Computed values

[r2SCAN] Ge5 Se6 Sn1 (space group P2/m): ⟨d⟩ from the Se site to its 6 NNs = 2.845 Å
[PBEsol] Mg1 Se2 V1 (space group C2/m): ⟨d⟩ from the Se site to its 6 NNs = 2.659 Å